DFT results

Compound	Symmetry	Case	Theory	Result
Ga2Al3N3As2	No. 5	-	PBEsol	CBM effective mass 0.13 m₀
Co9Nb2Ta(0001) surface	No. 166	d_slab = 6.2 Å	PBEsol+SOC	density of states N(E) averaged over approximately EF ± 0.2 eV 1.085 states/eV per atom; largest on-site spin moment 0.962 μ_B; largest magnitude of the atomic orbital moment μL 0.044 μ_B